WIr₂Zn in P4/mmm by DFT (r2SCAN) → interband ε2 (3 eV) 20, interband ε2 (5 eV) 13
MgCu₃Al₉ in C2/m by DFT (r2SCAN) → interband ε2 (0.5 eV) 194, interband ε2 (0.75 eV) 134, interband ε2 (1 eV) 90, interband ε2 (1.25 eV) 68, interband ε2 (1.5 eV) 51, interband ε2 (2 eV) 33